{"formula": "Ga-Zn-O in the amorphous phase (Ga:Zn at. ratio 2:1)", "case": "undefected host, quenched structure no. 6", "xc": "r2SCAN ΔSCF", "remark": "such values missed their lab check; a learned potential made the glass", "change in the mean binding-energy difference O 1s less Ga 2p (relative to crystalline β-Ga2O3) [eV]": -0.12, "change in the mean binding-energy difference O 1s less Zn 2p (relative to crystalline ZnO) [eV]": 0.00}